Calculated properties

amorphous SiO2 with 4.1 OH per nm², reaction Ru(chd)(CO)3 → Ru(chd)(CO)2* + CO (Ru(chd)(CO)3 = tricarbonyl(1,3-cyclohexadiene)ruthenium) at a full inhibitor layer of bis(dimethylamino)dimethylsilane (bound by SiMe2(NMe2)2 + H* → SiC4H12N* + C2H7N; 2.1 per nm²), less one molecule per cell,, 1.45 nm² cell, gas at 10 Pa by transition-state theory on rev-vdW-DF2//r2SCAN+rVV10 (remark: not checked against measurements; one patch of a glass that a learned potential made; the reference layer relaxed to a lower form; the slab has a lower form; with estimated vibrations) -> common logarithm of the net per-site reaction rate in s⁻¹ at 150 °C, competition from other reactions ignored -12.7, common logarithm of the net per-site reaction rate in s⁻¹ at 250 °C, competition from other reactions ignored -10.3, common logarithm of the net per-site reaction rate in s⁻¹ at 350 °C, competition from other reactions ignored -8.7
bare amorphous InGaZnO4, surface Zn atom (bonded to 3 O, and to S of the adsorbate; 1.5 Å below the adsorbate-free surface's top heavy atom; one of 2 alike) beside reacted H2S (split into SH (on Zn) and H (on O)), coverage 0.86 per nm² by HSE06 ΔSCF on r2SCAN+rVV10 geometries (remark: its lab check passed, but had no case like this; one small patch, and a learned potential made the glass; its calibration, in a metal, may not carry over; other products may be lower) -> binding energy Eb of the zinc 2p3/2 level with respect to the vacuum level of the surface without adsorbates (calibrated to one measured line) 1027.54 eV
interstitial O atom just below the stepped (10-15) surface of ruthenium, O: 1.0 at./nm², strongest-binding site 2.15–4.3 Å deep by rev-vdW-DF2 -> maximum atomic displacement d_max in the host 0.33 Å, elastic strain energy stored in the host lattice 2.09 eV